Simulation summary

Q: What does LDA give for V2SnO6 (P-31m) (spins alternating (0001) planes) (remark: doubtful: it includes the strain energy of another functional's geometry)?
A: The total energy referenced to the ferromagnetically initialised calculation is 3.87 meV per V atom.

Task: estimate the LDA result for VIn3O6 (R3) (no spin) (remark: doubtful: it includes the strain energy of another functional's geometry).
Answer: total energy referenced to the ferromagnetically initialised calculation 322.6 meV per V atom

Q: What does OFR2 give for HfZr2VN4 (C2) (no spin) (remark: doubtful: it includes the strain energy of another functional's geometry)?
A: The total energy referenced to the ferromagnetically initialised calculation is 203.5 meV per V atom.

Task: estimate the r2SCAN result for VAg8 (I4/mmm) (spins alternating (110) planes) (remark: doubtful: it includes the strain energy of another functional's geometry).
Answer: total energy referenced to the ferromagnetically initialised calculation 62.92 meV per V atom

Q: What does optB86b-vdW give for Nb2VPt (P4_2/mmc) (no spin) (remark: doubtful: it includes the strain energy of another functional's geometry)?
A: The total energy referenced to the ferromagnetically initialised calculation is 0.91 meV per V atom.

Q: What does PBEsol+SOC give for VPt3 (P63/mmc) (spins alternating (0001) planes) (remark: doubtful: it includes the strain energy of another functional's geometry)?
A: The total energy referenced to the ferromagnetically initialised calculation is -1.03 meV per V atom.

Q: What does HSE06+D3(BJ) give for VPt3Se4Te4 (P3m1) (spins alternating (0001) planes) (remark: doubtful: it includes the strain energy of another functional's geometry)?
A: The total energy referenced to the ferromagnetically initialised calculation is -5.76 meV per V atom.

Q: What does LDA (VWN) give for NbVS2Se2 (P-3m1) (no spin) (remark: doubtful: it includes the strain energy of another functional's geometry)?
A: The total energy referenced to the ferromagnetically initialised calculation is -30.91 meV per V atom.

Task: estimate the r2SCAN result for ZnV2O4 (R3m) (spins alternating (11-20) planes) (remark: doubtful: it includes the strain energy of another functional's geometry).
Answer: total energy referenced to the ferromagnetically initialised calculation 361.3 meV per V atom

Task: estimate the optB88-vdW result for PbVO3 (P2_1/m) (no spin) (remark: doubtful: it includes the strain energy of another functional's geometry).
Answer: total energy referenced to the ferromagnetically initialised calculation 227.2 meV per V atom

Task: estimate the r2SCAN result for Cs2KVBr6 (Fm-3m) (spins alternating (111) planes) (remark: doubtful).
Answer: total energy referenced to the ferromagnetically initialised calculation 10.54 meV per V atom

Q: What does r²SCAN+rVV10 give for VPt2S6 (R-3) (spins alternating (10-10) planes) (remark: doubtful: the cells may differ in a second way, such as a distortion that only some of them made, so their differences needn't come from the stated change)?
A: The total energy referenced to the ferromagnetically initialised calculation is -46.39 meV per V atom.

Task: estimate the LDA result for V3S2Te4 (P3m1) (spins alternating (11-20) planes) (remark: doubtful: it includes the strain energy of another functional's geometry).
Answer: total energy referenced to the ferromagnetically initialised calculation 3.91 meV per V atom

Task: estimate the LDA result for PbVS3 (Cmc2_1) (no spin) (remark: doubtful: it includes the strain energy of another functional's geometry).
Answer: total energy referenced to the ferromagnetically initialised calculation -50.12 meV per V atom

Task: estimate the TM result for ZrNb2VN4 (P2/m) (no spin) (remark: doubtful: it includes the strain energy of another functional's geometry).
Answer: total energy referenced to the ferromagnetically initialised calculation 134.1 meV per V atom

Task: estimate the PBEsol result for MgV2ZrO6 (R3) (no spin).
Answer: total energy referenced to the ferromagnetically initialised calculation 262.1 meV per V atom